First-principles data

Formula & System & Functional & Remark & Result \\
\hline
oxygen vacancy near the Al$_{2}$O$_{3}$/Si(001) interface & 0.5 Å into the amorphous Al2O3 from interface 2, the lower (001) face of Si against Al2O3, total charge +1, reaction: H in the O vacancy → the vacancy + H on a nearby anion & DFT (r2SCAN) & one path at one site in one model; not checked against measurements & forward barrier 1.48 eV \\
threefold-coordinated Ge atom with one dangling bond and three Ge neighbours, near the interface between GeO$_{2}$ and Ge(001) & 0.9 Å into the Ge from interface 1, total charge +1, reaction: Ge-H → bare Ge + H in a nearby bond & DFT (r2SCAN) & one path at one site in one model; a carrier stays in the bands, so the reacting atoms have another charge; not checked against measurements & forward barrier 1.93 eV; reverse barrier 0.73 eV; reaction energy (final less initial state) 1.20 eV \\
dangling bond on an As atom bonded to one Al, one Ga and one In, near the interface of Al$_2$O$_3$ with As-terminated In$_{0.5}$Ga$_{0.5}$As(001) & 1.1 Å into the In0.5Ga0.5As from interface 1, the upper As-terminated (001) face of In0.5Ga0.5As against Al2O3, total charge 0, reaction: among the atoms of As• + NH3, a step that breaks As-As and N-H and forms As-H and As-N & DFT (r2SCAN) & one path at one site in one model; a more direct path may be much lower; not checked against measurements & forward barrier 1.10 eV; reverse barrier 0.40 eV \\
missing oxygen atom near the interface of o-HfO$_{2}$(100) on a-SiO$_{2}$ & 1.9 Å into the amorphous SiO2 from interface 1, total charge 0, reaction: Si-Si + H2 → Si-H + H-Si & DFT (r2SCAN) & one path at one site in one model; may include a change elsewhere in the stack; not checked against measurements & forward barrier 2.38 eV \\
a regular Si-O bond near the interface of Si4O5N2 on Si(001) & 1.4 Å into the amorphous Si4O5N2 from interface 1, total charge 0, reaction: among the atoms of Si-O + H2, a step that breaks H-H and forms Si-H and O-H & DFT (r2SCAN) & one path at one site in one model; a more direct path may be much lower; not checked against measurements & forward barrier 2.78 eV \\
a Si dangling bond (backed by three O) near the interface of SiO2 on Si(001) under 1.5% biaxial compression & 3.6 Å into the amorphous SiO2 from interface 2, total charge 0, reaction: Si• + H2 → Si-H + H & RPBE & one path at one site in one model; the same calculation in HSE06 missed its lab check & forward barrier 0.55 eV; reverse barrier 0.00 eV; reaction energy (final less initial state) 0.55 eV \\
near-interface Si dangling-bond defect backed by one N and two C at nitrided SiO$_2$ on 4H-SiC(11-20) & 0.6 Å into the 4H-SiC from interface 1, total charge 0, reaction: Si-H + NH3 → Si-NH2 + H2 & HISS & one path at one site in one model; the bonds that change differ from those named; not checked against measurements & forward barrier 0.92 eV; reverse barrier 1.58 eV \\
threefold-coordinated Si atom with one dangling bond and three Si neighbours, near the interface between HfSiO$_{4}$ and Si(001) & 0.6 Å into the Si from interface 1, the upper (001) face of Si against HfSiO4, total charge 0, reaction: among the atoms of Si• + HCl, a step that breaks Cl-H and forms Si-H & LC-ωPBE & one path at one site in one model; a more direct path may be much lower; not checked against measurements & forward barrier 0.25 eV \\
O vacancy close to the SiO$_{2}$/Si$_{0.5}$Ge$_{0.5}$(001) interface, with unstrained Si$_{0.5}$Ge$_{0.5}$ & 0.1 Å into the Si0.5Ge0.5 from interface 1, total charge 0, reaction: Si-Si + H2 → Si-H + H-Si & hybrid DFT (HSE06) & one path at one site in one model; the reactants have a lower arrangement; not checked against measurements & forward barrier 1.55 eV; reaction energy (final less initial state) -0.24 eV \\
Si dangling-bond defect backed by Ge, O and Si, one each, near the interface of HfO$_{2}$/SiO$_{2}$ on Si$_{0.5}$Ge$_{0.5}$(001) strained to Si & 0.4 Å into the Si0.5Ge0.5 from interface 4, the lower (001) face of Si0.5Ge0.5 against SiO2, total charge 0, reaction: Si-H + H′2 → Si-H′ + HH′ & RPBE & one path at one site in one model; the same calculation in HSE06 missed its lab check & forward barrier 2.29 eV \\
N dangling bond with two Si neighbours close to the nitrided-SiO$_{2}$/Si$_{0.75}$Ge$_{0.25}$(110) interface, Si$_{0.75}$Ge$_{0.25}$ being strained to Si & 0.3 Å into the amorphous SiO2 from interface 2, total charge 0, reaction: N-H + H′2 → N-H′ + HH′ & RPBE & one path at one site in one model; the same calculation in HSE06 missed its lab check & forward barrier 3.20 eV; reverse barrier 3.19 eV; reaction energy (final less initial state) 0.00 eV \\
Si₂Ge≡Si• centre near the HfO$_{2}$/SiO$_{2}$/Si$_{0.75}$Ge$_{0.25}$(001) interface, Si$_{0.75}$Ge$_{0.25}$ pseudomorphically strained to Si & 0.4 Å into the Si0.75Ge0.25 from interface 1, the upper (001) face of Si0.75Ge0.25 against SiO2, total charge 0, reaction: Si• + NH3 → Si-NH2 + H & HISS & one path at one site in one model; the bonds that change differ from those named; the released atom ends up bonded, not free; not checked against measurements & forward barrier 1.55 eV \\
a Si dangling bond (backed by two Si and one O) near the interface of HfO2 on Si(001) & 0.4 Å into the Si from interface 1, the upper (001) face of Si against HfO2, total charge 0, reaction: Si-H + H2O → Si-OH + H2 & HISS & one path at one site in one model; the reactants have a lower arrangement; the start differs between HSE06 and r2SCAN; not checked against measurements & forward barrier 1.67 eV; reaction energy (final less initial state) -0.50 eV \\
regular In-O bond near the interface of Al2O3 on In-terminated InP(001) & 0.5 Å into the amorphous Al2O3 from interface 1, the upper cation-terminated (001) face of InP against Al2O3, total charge 0, reaction: In-O + H2 → In-H + H-O & r²SCAN+rVV10 & one path at one site in one model; the bonds that change differ from those named; may include a change elsewhere in the stack; not checked against measurements & forward barrier 0.28 eV \\